Calculated properties

crystal & symmetry & case & functional & remark & result \\
\hline
one Sn atom on a free-standing 1H-TaS$_2$ sheet with an O impurity on one S site of the upper surface & - & where it lands from above, in a periodic sheet of 48 atoms & rev-vdW-DF2 & - & work function Φ from the vacuum level on the atom's side 5.40 eV \\
single Pd adatom on suspended graphene with a six-atom vacancy formed by removing one hexagonal ring & - & where it lands, in a periodic sheet of 66 atoms & r2SCAN+rVV10 & - & work function Φ from the vacuum level on the atom's side 4.99 eV \\
ruthenium monoaluminide & Pm$\bar{3}$m & free-standing (110) slab, 0.63 nm thick,, 3 atomic layers, with 7.9 F atoms/nm² adsorbed in an ordered layer on the top face & DFT (r2SCAN) & this method missed its lab check on elements' work functions & WF (avg. of top and bottom faces) 4.91 eV \\
MoP & P-6m2 & free-standing 4.93 nm thick (0001) film, 31 atomic layers, both faces Mo-terminated & RPBE on rescaled r2SCAN geometries & this method missed its lab check on elements' work functions & Φ 3.92 eV \\
one Ga atom on free-standing graphene with a single C vacancy whose 3 rim atoms are replaced by N & - & where it lands, in a periodic sheet of 71 atoms & r2SCAN+rVV10 & - & work function Φ from the vacuum level on the atom's side 4.57 eV \\
Ni lattice-matched in-plane to an Au(100) substrate & - & 3 monolayers & r2SCAN+rVV10 & - & electron work function 4.02 eV; shortest distance between the first layer and substrate Au atoms 2.64 Å; average Bader charge of the first-layer atoms 0.16 e; top-layer spin magnetic moment per atom (Hirshfeld, absolute value) 0.96 Bohr magnetons; top-layer d-band centroid relative to the Fermi energy -1.69 eV \\
TiN(100), bare before modification, with each of 5.6 N per nm² replaced by 3 Cl & - & 0.71 nm² cell & RPBE//r2SCAN+rVV10 & a rebuilt layer, which a real surface needn't reach & electron work function 5.36 eV; ΔWF vs. unmodified surface 2.72 eV \\
AlPt & P2$_1$3 & free-standing (100) slab, 1.46 nm thick,, 12 atomic layers, both faces Al/Pt-terminated and cut 0.92 Å above the next Al/Pt layer & PBEsol on rescaled r2SCAN geometries & this method missed its lab check on elements' work functions & Φ 4.53 eV \\
Pd lattice-matched in-plane to an Ir(110) substrate & - & 2 monolayers & r2SCAN+rVV10 & - & electron work function 4.68 eV; shortest distance between the first layer and substrate Ir atoms 2.73 Å; average Bader charge of the first-layer atoms 0.01 e; top-layer spin magnetic moment per atom (Hirshfeld, absolute value) 0.00 Bohr magnetons; top-layer d-band centroid relative to the Fermi energy -1.90 eV \\
copper & Fm$\bar{3}$m & free-standing (110) slab, 0.76 nm thick,, 6 atomic layers, with 5.5 H atoms/nm² adsorbed in an ordered layer on the top face & PBEsol on rescaled r2SCAN geometries & this method missed its lab check on elements' work functions & WF (avg. of top and bottom faces) 4.75 eV \\
iridium & Fm$\bar{3}$m & free-standing (100) slab, 3.08 nm thick,, 16 atomic layers & RPBE on rescaled r2SCAN geometries & this method missed its lab check on elements' work functions & Φ 5.41 eV \\
Re lattice-matched in-plane to an Zr(0001) substrate & - & 2 monolayers & r2SCAN+rVV10 & the slab's magnetism may be an artefact & electron work function 4.63 eV; shortest distance between the first layer and substrate Zr atoms 2.97 Å; top-layer spin magnetic moment per atom (Hirshfeld, absolute value) 0.00 Bohr magnetons; top-layer d-band centroid relative to the Fermi energy -1.31 eV \\
coherently strained Zn film on clean Ti-terminated TiN(111) & - & 1 monolayer & r2SCAN+rVV10 & the slab's magnetism may be an artefact & electron work function 4.43 eV; shortest distance between the first layer and substrate Ti atoms 2.72 Å; average Bader charge of the first-layer atoms -0.48 e; top-layer spin magnetic moment per atom (Hirshfeld, absolute value) 0.00 Bohr magnetons \\
nickel monoaluminide & Pm$\bar{3}$m & free-standing (110) slab, 1.82 nm thick,, 9 atomic layers & PBEsol on rescaled r2SCAN geometries & this method missed its lab check on elements' work functions & Φ 4.84 eV \\
an adlayer of WCp on Si-terminated tetragonal WSi2(112) & - & 1.66 nm² cell & rev-vdW-DF2 & - & work function of the adsorbate-covered surface at 0.6 per nm² 4.09 eV; adsorbate Bader charge, averaged over the adlayer, at 0.6 adsorbates/nm² 0.24 e; work function of the adsorbate-covered surface at 1.2 per nm² 3.78 eV; adsorbate Bader charge, averaged over the adlayer, at 1.2 adsorbates/nm² 0.18 e; work function of the adsorbate-covered surface at 1.8 per nm² 3.59 eV; adsorbate Bader charge, averaged over the adlayer, at 1.8 adsorbates/nm² 0.15 e \\
pseudomorphic Fe on clean TaC(100) & - & 1 monolayer & r2SCAN+rVV10 & - & electron work function 3.67 eV; shortest distance between the first layer and substrate C atoms 1.88 Å; average Bader charge of the first-layer atoms 0.17 e; top-layer spin magnetic moment per atom (Hirshfeld, absolute value) 3.31 Bohr magnetons; top-layer d-band centroid relative to the Fermi energy -1.52 eV \\
carbon adatom layer on the silicon-terminated (111) surface of TiSi$_2$ in the C54 structure & - & 1.36 nm² cell & rev-vdW-DF2 & the surface itself rearranges; lies above a mixture of thinner and denser layers in rev-vdW-DF2 & work function of the adsorbate-covered surface at 8.8 per nm² 4.62 eV; adsorbate Bader charge, averaged over the adlayer, at 8.8 adsorbates/nm² -2.23 e; work function of the adsorbate-covered surface at 9.5 per nm² 4.62 eV; adsorbate Bader charge, averaged over the adlayer, at 9.5 adsorbates/nm² -2.24 e \\
an adlayer of CHC on Si-terminated tetragonal MoSi2(112) & - & 1.24 nm² cell & rev-vdW-DF2 & the surface itself rearranges; at best metastable in rev-vdW-DF2; a forced packing, past saturation; may be far too high, as forms that rebuild the surface were set aside & work function of the adsorbate-covered surface at 14.5 per nm² 3.35 eV; adsorbate Bader charge, averaged over the adlayer, at 14.5 adsorbates/nm² -1.41 e \\
molybdenum (111) surface with adsorbed AlF & - & 1.2 nm² cell & rev-vdW-DF2 & - & work function of the adsorbate-covered surface at 0.8 per nm² 4.44 eV; adsorbate Bader charge, averaged over the adlayer, at 0.8 adsorbates/nm² 0.06 e; work function of the adsorbate-covered surface at 3.3 per nm² 4.85 eV; adsorbate Bader charge, averaged over the adlayer, at 3.3 adsorbates/nm² 0.13 e; work function of the adsorbate-covered surface at 5.8 per nm² 5.32 eV; adsorbate Bader charge, averaged over the adlayer, at 5.8 adsorbates/nm² 0.32 e \\
an adlayer of N(CH3)2 on Si-terminated Mo3Si(110) & - & 1.35 nm² cell & rev-vdW-DF2 & - & work function of the adsorbate-covered surface at 5.2 per nm² 3.42 eV; adsorbate Bader charge, averaged over the adlayer, at 5.2 adsorbates/nm² -0.73 e; work function of the adsorbate-covered surface at 5.9 per nm² 3.57 eV; adsorbate Bader charge, averaged over the adlayer, at 5.9 adsorbates/nm² -0.73 e \\
pseudomorphic Os on Ta(110) & - & 3 monolayers & r2SCAN+rVV10 & - & electron work function 5.04 eV; shortest distance between the first layer and substrate Ta atoms 2.66 Å; average Bader charge of the first-layer atoms -0.54 e; top-layer spin magnetic moment per atom (Hirshfeld, absolute value) 0.48 Bohr magnetons; top-layer d-band centroid relative to the Fermi energy -1.51 eV \\
initially bare cubic TaN(100), after replacing 2.6 N per nm² by 3 Cl each & - & 0.77 nm² cell & rev-vdW-DF2//r2SCAN+rVV10 & r2SCAN+rVV10's magnetism here may be an artefact; the starting surface has a lower form & electron work function 5.67 eV; ΔWF vs. unmodified surface 2.15 eV \\
single Sr atom on suspended graphene with a one-ring pore (six C atoms removed) and N substituted at its 6 rim sites & - & where it lands, in a periodic sheet of 66 atoms & r2SCAN+rVV10 & - & work function Φ from the vacuum level on the atom's side 3.75 eV \\
nickel disilicide & Fm$\bar{3}$m & free-standing (100) slab, 0.45 nm thick,, 3 atomic layers, both faces Si-terminated & DFT (r2SCAN) & this method missed its lab check on elements' work functions & Φ 4.77 eV \\
N(CH$_3$)$_2$-covered Ni-terminated δ-Ni$_2$Si(100), indexed with b < a < c & - & 1.05 nm² cell & rev-vdW-DF2 & a forced packing, past saturation & work function of the adsorbate-covered surface at 6.7 per nm² 3.58 eV; adsorbate Bader charge, averaged over the adlayer, at 6.7 adsorbates/nm² -0.48 e \\
Nb lattice-matched in-plane to an Ag(111) substrate & - & 3 monolayers & r2SCAN+rVV10 & - & electron work function 4.80 eV; shortest distance between the first layer and substrate Ag atoms 2.94 Å; average Bader charge of the first-layer atoms 0.21 e; top-layer spin magnetic moment per atom (Hirshfeld, absolute value) 0.00 Bohr magnetons; top-layer d-band centroid relative to the Fermi energy 0.89 eV \\
Rh lattice-matched in-plane to an Ni(110) substrate & - & 3 monolayers & r2SCAN+rVV10 & - & electron work function 5.06 eV; shortest distance between the first layer and substrate Ni atoms 2.52 Å; average Bader charge of the first-layer atoms -0.12 e; top-layer spin magnetic moment per atom (Hirshfeld, absolute value) 0.11 Bohr magnetons; top-layer d-band centroid relative to the Fermi energy -1.88 eV \\
adlayer of RuCp on Ru(10-11) & - & 1.59 nm² cell & rev-vdW-DF2 & - & work function of the adsorbate-covered surface at 4.4 per nm² 4.11 eV; adsorbate Bader charge, averaged over the adlayer, at 4.4 adsorbates/nm² -0.04 e \\
gold & Fm$\bar{3}$m & freestanding NW (wire axis ∥ [111], D = 0.56 nm), 10 atoms per repeat & RPBE on rescaled r2SCAN geometries & this method missed its lab check on elements' work functions; partly reconstructed from the ideal cut & Φ 5.01 eV \\
an adlayer of CO on Al/Ir-terminated IrAl(110) & - & 1.02 nm² cell & rev-vdW-DF2 & a forced packing, past saturation & work function of the adsorbate-covered surface at 12.7 per nm² 5.25 eV; adsorbate Bader charge, averaged over the adlayer, at 12.7 adsorbates/nm² -0.26 e; work function of the adsorbate-covered surface at 13.7 per nm² 5.30 eV; adsorbate Bader charge, averaged over the adlayer, at 13.7 adsorbates/nm² -0.26 e; work function of the adsorbate-covered surface at 15.6 per nm² 5.32 eV; adsorbate Bader charge, averaged over the adlayer, at 15.6 adsorbates/nm² -0.27 e \\
Re lattice-matched in-plane to an W(110) substrate & - & 1 monolayer & r2SCAN+rVV10 & - & electron work function 5.05 eV; shortest distance between the first layer and substrate W atoms 2.62 Å; average Bader charge of the first-layer atoms -0.28 e; top-layer spin magnetic moment per atom (Hirshfeld, absolute value) 0.00 Bohr magnetons; top-layer d-band centroid relative to the Fermi energy -0.92 eV \\
pseudomorphic Pb on 1L-MoS$_2$ & - & 1 monolayer & r2SCAN+rVV10 & - & electron work function 4.22 eV; shortest distance between the first layer and substrate S atoms 3.38 Å; average Bader charge of the first-layer atoms 0.08 e; top-layer spin magnetic moment per atom (Hirshfeld, absolute value) 0.00 Bohr magnetons \\